First-principles data

Within DFT (r2SCAN), Mo4Ga2C3 in P-6m2 is found to have a net moment of 0.00 μB/atom.

Ir4Si5 in P2_1/m was studied in DFT (r2SCAN), where its net moment equals 0.00 μB/atom.